crystal; symmetry; system; method; remark; result
Ca2In2S5; P-3m1; sheet, 1 layer; PET-OMAD-S+D3(BJ) (machine-learned potential); -; E_f -1.35 eV per atom
RbHS; R3m; neutral Rb interstitial, 36-atom cell; DFT (PBEsol); -; largest displacement magnitude among host-lattice atoms 2.043 Å
tetragonal Ni14MnV; No. 123; -; DFT (r2SCAN); doubtful; "electronic DOS in a window of about ±0.4 eV centered on the Fermi energy 1.023 states/eV per atom; degree of spin polarisation around E_F -55.45 %; largest local spin magnetic moment μ_spin 3.538 μB"
Rh2NiSn; Fm-3m; (110) surface, 8.6 Å film; DFT (LDA); doubtful: it includes the strain energy of another functional's geometry; surface formation energy 1.90 J/m2
Ag4Cu; P4/mmm; Mg substituting for Ag (site 5 of 5), 12.5% Mg; HISS; doubtful: it relaxed to a cell whose proportions differ from the given one's by over 8%; electronic DOS in a window of about ±0.4 eV centered on the Fermi energy 0.239 states/eV per atom
orthorhombic Pd4ScBa2Sb3; No. 21; -; OFR2; -; electronic DOS in a window of about ±0.4 eV centered on the Fermi energy 0.566 states/eV per atom
tetragonal GaAg2GeTe4; No. 82; substitutional Fe impurity at the Ga site, 1-in-4 replacement; DFT (r2SCAN); -; substitutional energy 0.35 eV
cubic B4AsP3; No. 215; -; QSGW; -; median photon energy hν for optical transitions 6.943 eV
trigonal Al6RuSi2; No. 157; neutral Al-on-Si antisite, calculated in a cell of 27 atoms; DFT (r2SCAN); -; electronic DOS in a window of about ±0.4 eV centered on the Fermi energy 0.297 states/eV per atom
monoclinic AuLaS2(010) slab; No. 12; film 11.5 angstroms in thickness; PBEsol+D3(BJ); doubtful: it includes the strain energy of another functional's geometry; surface formation energy 0.83 J/m2
tetragonal Sc2Y2Ge2N; No. 139; -; DFT (PBEsol); -; computed band gap 0.00 eV
monoclinic IrK2Cl2Br4; No. 12; -; MGGAC; -; magnetic moment per atom 0.11 μB/atom